a learned potential run on Mo2O3 (R-3c) finished: energy of the lowest competing structure found in a search relative to this crystal (both relaxed with a machine-learning potential, not DFT) = 10 meV/atom
a learned potential run on Rh3SbTe (Pmc21, #26) finished: energy of the lowest competing structure found in a search relative to this crystal (both relaxed with a machine-learning potential, not DFT) = -29 meV/atom